First-principles data

LDA (VWN) gives beta1-Cu3Al (Fm-3m) an electronic DOS in a window of about ±0.2 eV centered on the Fermi energy of 0.268 states/eV per atom and an average band velocity magnitude at EF of 11.77 10⁵ m/s.
WC predicts that elemental rubidium (Im-3m) ((001) in-plane biaxial strain of +1.6%) has an electronic DOS in a window of about ±0.2 eV centered on the Fermi energy of 0.885 states/eV per atom and an average band velocity magnitude at EF of 7.326 10⁵ m/s.
r2SCAN predicts that Al2YSi2 (P-3m1) has an electronic DOS in a window of about ±0.2 eV centered on the Fermi energy of 0.303 states/eV per atom.
PBE predicts that L11 CuPt (at a pressure of 5 GPa) (remark: doubtful) has an electronic DOS in a window of about ±0.2 eV centered on the Fermi energy of 0.404 states/eV per atom and an unscreened plasma frequency along c of 5.069 eV.
PW91 predicts that ZrW3N4 (Pm-3m) (on the lattice of ZrTi3N4) (remark: doubtful) has an electronic DOS in a window of about ±0.2 eV centered on the Fermi energy of 0.548 states/eV per atom.
PBEsol predicts that B1 lutetium monosulfide has an electronic DOS in a window of about ±0.2 eV centered on the Fermi energy of 0.404 states/eV per atom, an average band velocity magnitude at EF of 9.639 10⁵ m/s, a G_VRH of 50.56 GPa, a VRH-averaged elastic modulus E of 132.0 GPa, an elastic tensor component C11 of 292.7 GPa and an elastic tensor component C12 of 23.39 GPa.
PBE predicts that Ta2RuAl (I4/mmm) (on the lattice of Ta2RuCu) has an electronic DOS in a window of about ±0.2 eV centered on the Fermi energy of 0.934 states/eV per atom and an average band velocity magnitude at EF of 4.227 10⁵ m/s.
PBEsol gives zinc monoselenide (P6_3/mmc) an electronic DOS in a window of about ±0.2 eV centered on the Fermi energy of 0.159 states/eV per atom, an average band velocity magnitude at EF of 3.525 10⁵ m/s and a relative energy vs. the sphalerite-type polymorph of 271.6 meV atom⁻¹.
r2SCAN predicts that NbCu (P63/mmc) (remark: doubtful) has an electronic DOS in a window of about ±0.2 eV centered on the Fermi energy of 0.526 states/eV per atom.
PW91 gives NiAs-type scandium monotelluride an electronic DOS in a window of about ±0.2 eV centered on the Fermi energy of 0.807 states/eV per atom, an average band velocity magnitude at EF of 3.286 10⁵ m/s, a G_VRH of 32.97 GPa, a VRH-averaged elastic modulus E of 84.26 GPa, an elastic tensor component C11 of 88.85 GPa and an elastic tensor component C12 of 34.63 GPa.
PBE gives hcp elemental thallium (at a pressure of 2 GPa) an electronic DOS in a window of about ±0.2 eV centered on the Fermi energy of 0.422 states/eV per atom and an average band velocity magnitude at EF of 11.27 10⁵ m/s.
revTPSS predicts that SrZn2Sb2 (P-3m1) (remark: doubtful) has an electronic DOS in a window of about ±0.2 eV centered on the Fermi energy of 0.034 states/eV per atom.
PBEsol gives MoTi (Pm-3m) an electronic DOS in a window of about ±0.2 eV centered on the Fermi energy of 1.675 states/eV per atom, an average band velocity magnitude at EF of 4.365 10⁵ m/s, a G_VRH of 13.86 GPa, a VRH-averaged elastic modulus E of 40.57 GPa, an elastic tensor component C11 of 238.1 GPa and an elastic tensor component C12 of 159.1 GPa.
LDA predicts that Ga2CS (P6_3/mmc) has an electronic DOS in a window of about ±0.2 eV centered on the Fermi energy of 0.189 states/eV per atom.
PBEsol predicts that AlAgRuTi (I-4m2) has an electronic DOS in a window of about ±0.2 eV centered on the Fermi energy of 0.666 states/eV per atom, an average band velocity magnitude at EF of 3.418 10⁵ m/s, an elastic tensor component C11 of 195.8 GPa, an elastic tensor component C12 of 204.0 GPa, an elastic tensor component C13 of 129.6 GPa and an elastic tensor component C33 of 240.8 GPa.
LDA predicts that B1 zirconium(III) nitride has an electronic DOS in a window of about ±0.2 eV centered on the Fermi energy of 0.314 states/eV per atom and an average band velocity magnitude at EF of 10.65 10⁵ m/s.
PBE gives Ru2Pt (P-3m1) an electronic DOS in a window of about ±0.2 eV centered on the Fermi energy of 1.092 states/eV per atom and an average band velocity magnitude at EF of 4.957 10⁵ m/s.
PBEsol gives YAu2 (I4/mmm) (on the lattice of ScAu2) an electronic DOS in a window of about ±0.2 eV centered on the Fermi energy of 0.332 states/eV per atom and an average band velocity magnitude at EF of 6.825 10⁵ m/s.
PBEsol gives Al2SrSi2 (P-3m1) an electronic DOS in a window of about ±0.2 eV centered on the Fermi energy of 0.150 states/eV per atom, a direction-averaged Drude plasma frequency of 2.075 eV, an unscreened plasma frequency along c of 1.398 eV, a ρ0λ averaged over transport directions of 58.17 10⁻¹⁶ Ω m², an in-plane ρλ product of 48.08 10⁻¹⁶ Ω m² and a ρ0 × λ (∥ c) of 100.3 10⁻¹⁶ Ω m².
AM05 gives Heusler Pd2LiGe an electronic DOS in a window of about ±0.2 eV centered on the Fermi energy of 0.433 states/eV per atom and an average band velocity magnitude at EF of 7.383 10⁵ m/s.
r2SCAN predicts that SrPd2Ge2 (I4/mmm) has an electronic DOS in a window of about ±0.2 eV centered on the Fermi energy of 0.524 states/eV per atom.
r2SCAN gives CuIr (P-3m1) an electronic DOS in a window of about ±0.2 eV centered on the Fermi energy of 0.815 states/eV per atom, an average band velocity magnitude at EF of 4.342 10⁵ m/s, a direction-averaged Drude plasma frequency of 6.486 eV, a Drude ħω_p (ab-plane component) of 6.582 eV, an unscreened plasma frequency along c of 6.289 eV and a ρ0λ averaged over transport directions of 6.723 10⁻¹⁶ Ω m².
As measured, CoSi2 (Fm-3m) at ambient pressure has a plasma energy of 5.8 eV (optical). r2SCAN gives fluorite-type cobalt disilicide (at a pressure of 4 GPa) an electronic DOS in a window of about ±0.2 eV centered on the Fermi energy of 0.315 states/eV per atom, an average band velocity magnitude at EF of 7.962 10⁵ m/s, a direction-averaged Drude plasma frequency of 6.632 eV and a ρ0λ averaged over transport directions of 9.223 10⁻¹⁶ Ω m².
r2SCAN predicts that hcp hafnium metal (P6_3/mmc) (strained +1.5% in shear between [0001] and [11-20]) has an electronic DOS in a window of about ±0.2 eV centered on the Fermi energy of 0.669 states/eV per atom, an average band velocity magnitude at EF of 4.549 10⁵ m/s, a direction-averaged Drude plasma frequency of 4.276 eV, a ρ0λ averaged over transport directions of 14.05 10⁻¹⁶ Ω m², a strain energy of 1.003 meV atom⁻¹ and a τ of 0.940 GPa.